| Crystal | Symmetry | Functional | AFQMC atomization energy per atom [eV per atom] | Proportion of the cohesion energy arising from correlation effects [%] |
|---|---|---|---|---|
| HgZnSe2 | R3m | AFQMC on cohesion (with the RPA's size correction) | 2.33 | 49.2 |
| ZnAl2GeN4 | I-42m | AFQMC on cohesion (with the RPA's size correction) | 4.98 | 41 |
| RaF2 (radium fluoride) | Fm-3m | AFQMC on cohesion (with the RPA's size correction) | 5.111 | 26 |
| KGeP | P63mc | AFQMC on cohesion (with the RPA's size correction) | 3.15 | 51 |
| ordered Mg0.8Zn0.2O | I4/m | AFQMC on cohesion (with the RPA's size correction) | 4.89 | 32 |
| K2CdZnF6 | Fm-3m | AFQMC on cohesion (with the RPA's size correction) | 3.698 | 29 |
| defect chalcopyrite magnesium gallium selenide | - | AFQMC on cohesion (with the RPA's size correction) | 3.512 | 39 |
| BaCa2P2 | P-3m1 | AFQMC on cohesion (with the RPA's size correction) | 3.779 | 37 |
| tetragonal strontium molybdate | - | AFQMC on cohesion (with the RPA's size correction) | 5.87 | 48.9 |
| BaCa2Sb2 | P-3m1 | AFQMC on cohesion (with the RPA's size correction) | 3.441 | 37 |
| beta-PtO2 | Pnnm | AFQMC on cohesion (with the RPA's size correction) | 4.39 | 69 |
| Ca2SnCl6 | P-31m | AFQMC on cohesion (with the RPA's size correction) | 3.90 | 27.2 |
| anti-Ruddlesden-Popper Ca4Sb2O | - | AFQMC on cohesion (with the RPA's size correction) | 4.04 | 37.3 |
| KBaP | F-43m | AFQMC on cohesion (with the RPA's size correction) | 2.91 | 45 |
| ordered Sr0.5Ca0.5O2 | C2 | AFQMC on cohesion (with the RPA's size correction) | 4.52 | 45 |
| Ca3Al2O6 (tricalcium aluminate) | I4/mmm | AFQMC on cohesion (with the RPA's size correction) | 5.891 | 31 |
| ZnAl2S4 (zinc thioaluminate) | Fd-3m | AFQMC on cohesion (with the RPA's size correction) | 4.22 | 37 |
| thortveitite-type indium disilicate | - | AFQMC on cohesion (with the RPA's size correction) | 5.63 | 34 |
| ordered Mg0.5Hg0.5O | R-3m | AFQMC on cohesion (with the RPA's size correction) | 3.61 | 50 |
| anti-Ruddlesden–Popper Ba4As2O | - | AFQMC on cohesion (with the RPA's size correction) | 4.011 | 41 |
| AgIn3As2S2 | P-4m2 | AFQMC on cohesion (with the RPA's size correction) | 3.257 | 47 |
| ScAl(BO3)2 | R-3 | AFQMC on cohesion (with the RPA's size correction) | 6.778 | 28 |
| Cs2SiO2S | C2/m | AFQMC on cohesion (with the RPA's size correction) | 4.61 | 35 |
| CaAg2Te2 | P-3m1 | AFQMC on cohesion (with the RPA's size correction) | 3.212 | 42 |